{"compound": "the reaction CH2CH(CH2)O* → CH2CH(CH)O* + H* on Mo(321)", "method": "harmonic transition-state theory on RPBE//rev-vdW-DF2", "log10(kf/s⁻¹) at 200 °C": 1.7, "log10(kf/s⁻¹) at 300 °C": 3.6, "log10(kf/s⁻¹) at 400 °C": 5.0, "log10(k_rev/s⁻¹) at 300 °C, per site at unit coverages": 3.9}
{"compound": "underdense amorphous InGaZnO4 of density 5.24 g/cm³", "system": "O atom (bonded to 2 Ga and 1 Zn at 1.80 to 1.95 Å), defect-free quenched configuration #2", "method": "r2SCAN with semicore states", "remark": "such values missed their lab check; a learned potential made the glass", "electric quadrupole coupling constant C_Q of the O-17 nucleus [MHz]": 5.00}
{"compound": "low quartz (silica)", "system": "point defect C_i, charge -1, C1 symmetry, atom: the defect's C, with 1 O and 2 Si as neighbours", "method": "DFT-r2SCAN", "largest eigenvalue of the on-site force-constant matrix (all other atoms held fixed) [eV/Å²]": 45.5, "self-force constant along the middle principal axis with the rest of the lattice frozen [eV/Å²]": 39.4, "on-site force constant along the softest direction (all other atoms fixed) [eV/Å²]": 7.57}
{"compound": "Ru", "space_group": "P63/mmc", "system": "solute In on the (0001) surface, unreconstructed, with the A step (close-packed, with a square microfacet), on the vicinal (01-19) surface with terraces 10.5 Å wide on average, between A and B steps in turn, one In per 8.1 Å of step", "method": "r2SCAN+rVV10 on rescaled PBEsol geometries", "remark": "not checked against measurements", "E_terrace − E_step (total energies at the most stable site of each kind, positive if the step is preferred) [eV]": 0.26, "change in step energy per unit length on moving In from the terrace to the step [meV/Å]": -32, "base-10 logarithm of the occupation of the most favourable step site relative to the most favourable terrace site (dilute Boltzmann approximation, 25 °C)": 4.4, "base-10 logarithm of the occupation of the most favourable step site relative to the most favourable terrace site (dilute Boltzmann approximation, 200 °C)": 2.8, "base-10 logarithm of the occupation of the most favourable step site relative to the most favourable terrace site (dilute Boltzmann approximation, 400 °C)": 1.9}
{"compound": "isolated slab with 8 metal-atom layers built from bulk P21/c Hf0.5Zr0.5O2 in the (-101) orientation", "system": "Hf and Zr ordered on alternating planes, unpassivated", "method": "HSE06 on r2SCAN+rVV10 geometries", "remark": "not checked against measurements; the k-mesh can miss a band edge", "EA (bulk band edge, mean of both faces) [eV]": 2.02}
{"compound": "pristine Co(0001)", "system": "bis(ethylcyclopentadienyl)ruthenium adsorbed, lateral cell area: 0.84 nm²", "method": "transition-state theory on optB88-vdW//r2SCAN+rVV10", "remark": "not checked against measurements; a lower, reacted state exists; crowded by its periodic images", "Arrhenius parameter Ea of molecular desorption at 250 °C [eV]": 1.11, "150 °C rate constant for desorption as the intact molecule, as log10(k/s⁻¹)": 4.3, "250 °C rate constant for desorption as the intact molecule, as log10(k/s⁻¹)": 6.9, "350 °C rate constant for desorption as the intact molecule, as log10(k/s⁻¹)": 8.6, "450 °C rate constant for desorption as the intact molecule, as log10(k/s⁻¹)": 9.8}
{"compound": "gaseous MoF5(NHtBu)", "system": "name: (tert-butylamido)pentafluoromolybdenum", "method": "B2GP-PLYP-D3(BJ)//ωB97X-D3(BJ)", "remark": "not checked against measurements; the ion is at best metastable", "IP_ad [eV]": 9.62}
{"compound": "Si(100)-(2×1) slab fully H-capped at the dimers, one H per dimer atom", "system": "etch step (*Si)SiCl3 + Cl(g) → *Si• + SiCl4(g) (Cl• breaking the last Si-Si back bond; once the site has reacted with 2 HCl), lateral cell area of 1.18 nm²", "method": "r2SCAN+rVV10", "remark": "without the halogen atom's spin-orbit coupling", "change in zero-point energy from the separated reactants to the separated products [eV]": 0.01}
{"compound": "bare monoclinic HfO2(001)", "system": "etch step F2(g) → F (on 1 Hf and 1 O) + F (on 2 Hf) (F2 breaking its F-F bond), 1.06 nm² cell", "method": "rev-vdW-DF2//r2SCAN+rVV10", "remark": "not checked against measurements; the surface is metastable, as it has a lower form", "energy of reaction, separated reactants to product [eV]": -3.66}
{"compound": "cubic STO", "system": "point defect B_Ti, using elemental reference phases for the atomic chemical potentials", "method": "DFT-HSE06", "remark": "a hybrid suits this metal reservoir poorly; not checked against measurements", "formation energy for EF in the middle of the band gap [eV]": 4.84, "energetically most favorable charge state, Fermi level halfway between VBM and CBM [e]": -1, "defect formation energy of the +3 charge state for EF at the valence band edge [eV]": 2.48, "defect formation energy of the -1 charge state for EF at the valence band edge [eV]": 6.51}
{"compound": "bare Cu(111) surface", "system": "C atom (bonded to 3 H and N; one of 2 alike) of intact adsorbed Me2NNH2, surface concentration Γ = 1.14 nm⁻²", "method": "r2SCAN+rVV10", "shortest C–H bond [Å]": 1.09, "maximum bond distance r_max(C–H) [Å]": 1.10, "d(C–N) [Å]": 1.47, "height above the topmost non-hydrogen atom of the adsorbate-free surface [Å]": 3.1}
{"compound": "removal of one oxygen atom from an isolated CrO2F2 molecule to leave CrOF2", "method": "PBE0-D3(BJ)//ωB97X-D3(BJ)", "remark": "not checked against measurements; the double hybrid and the other functionals disagree", "energy required to break the bond at T = 0 K [eV]": 3.59}
{"compound": "Sc2Ir", "space_group": "Fd-3m", "system": "r2SCAN structure", "method": "DFT-HSE06", "product of bulk resistivity and electron mean free path, ρ₀λ, for constant mean free path [×10⁻¹⁶ Ω m²]": 31.6}
{"compound": "phosphorus at the coincidence interface joining Cu(111) to bcc Ta(110)", "system": "substituting on the most compressed Cu site, one solute atom per 0.78 nm², matched at 14:10 surface cells, rotated by 10.2°, Ta strained by 3.1% and -2.7%", "method": "DFT-r2SCAN", "remark": "not checked against measurements; an idealized interface, with no sites tried inside the Ta", "solute binding energy relative to a substitutional site in bulk Cu, negative if bound [eV]": -0.09}
{"compound": "Ru(cyclo[C(CHCH3)CHCHCHCH]) adsorbed on Al-terminated RuAl(100)", "method": "rev-vdW-DF2", "total net Bader charge summed over the adsorbate atoms [e]": -2.40, "work function change upon adsorption at one adsorbate per 1.07 nm² [eV]": 0.34, "top harmonic vibrational frequency of the adsorbed species [cm-1]": 3156}
{"compound": "a 2-atom Rh cluster on hydroxylated α-Al2O3(0001), with 15.3 bridging OH per nm²", "system": "unreacted with the surface", "method": "rev-vdW-DF2", "remark": "the same calculation in r2SCAN+rVV10 missed its lab check", "energy of the heaped or upright form less the flat-lying form [eV]": -0.28}
{"compound": "isolated neutral P–In diatomic system", "system": "spin treatment: unrestricted, state: lowest found", "method": "scalar-relativistic r2SCAN", "⟨S**2⟩ at r = 0.6 Å": 0.29, "⟨S**2⟩ at r = 0.7 Å": 0.00, "⟨S**2⟩ at r = 0.8 Å": 0.00, "⟨S**2⟩ at r = 0.9 Å": 0.00, "⟨S**2⟩ at r = 1 Å": 0.00, "⟨S**2⟩ at r = 1.1 Å": 0.00}
{"compound": "LaNiC2 (lanthanum nickel carbide)", "space_group": "Amm2", "system": "relaxed using the r2SCAN functional, a the shortest axis and c the longest", "method": "DFT-PBEsol", "ballistic conductance per unit area across the (111) plane [×10¹⁵ S/m²]": 0.495}
{"compound": "amorphous 1:2:1 indium-gallium-zinc oxide", "system": "Ga atom (neighbours O at 1.86, 1.87, 1.87 and 1.88 Å; nearest metal Ga at 2.88 Å; 2.31 Å from the defect) at an O vacancy (charge +2; the missing O was bonded to 2 Ga and 1 Zn; nearest metals Zn at 2.2 Å, Ga at 2.3 Å, Ga at 2.3 Å, Ga at 3.0 Å and Ga at 3.2 Å)", "method": "LAK ΔSCF on r2SCAN geometries", "remark": "not checked against measurements; a learned potential made the glass; without the cell's charged background, about 0.2 eV higher per unit of positive charge", "Ga 2p XPS binding energy shift vs. the mean over Ga atoms in the defect-free film [eV]": 0.60}
{"compound": "reaction TiBr4* + Si* → TiBr3* + SiBr* on Si-terminated C54-TiSi2(111) precovered with 8.8 Si per nm²", "system": "simulation cell of 1.36 nm² in the surface plane", "method": "optB88-vdW//rev-vdW-DF2", "remark": "the same calculation in rev-vdW-DF2 missed its lab check on clean surfaces' barriers", "transition-state energy relative to the separately adsorbed reactants [eV]": 0.69, "ΔΔE_TS (covered − clean, each vs. gas phase) [eV]": 0.90}
{"compound": "substitutional nitrogen impurity (N_O) in amorphous In2O3", "system": "at an O site with original In–O bond lengths of 2.17, 2.18, 2.29 and 2.37 Å", "method": "DFT-r2SCAN", "remark": "a learned potential made the glass; not checked against measurements, and a related check on crystals missed; a single hole may be bound too weakly; one site in one model; in a larger cell the conduction band may take its electrons", "charge-state transition level (0/-1) under the CBM [eV]": -0.28, "charge-state transition level (0/-1) referenced to the VBM [eV]": 1.37}
{"compound": "Ta_5 cluster on graphene", "system": "lowest-energy 2D structure, lying flat", "method": "r2SCAN+rVV10", "shortest Ta-Ta internuclear distance in the cluster [Å]": 2.44, "minimum distance to surface C atoms [Å]": 2.18, "Bader charge transfer from the cluster to the support (positive when the cluster loses electrons) [e]": 2.44, "cluster net spin magnetic moment from Hirshfeld analysis [μ_B]": 2.5, "binding energy of the cluster to the surface, relative to the free cluster in the same frozen geometry (positive if bound) [eV]": 4.66}
{"compound": "Σ39 (752)[-111] symmetric tilt grain boundary in CsCl-type IrAl", "method": "DFT-r2SCAN", "remark": "not checked against measurements", "work of separation (W_sep) [J/m^2]": 3.17}
{"compound": "gas-phase ion-pair formation e⁻ + iPrOH → CH3CHOH⁺ + CH3⁻ + e⁻", "system": "parent molecule: isopropanol", "method": "CCSD(T)//ωB97X-D3(BJ)", "remark": "not checked against measurements", "thermochemical onset at 0 K [eV]": 10.33}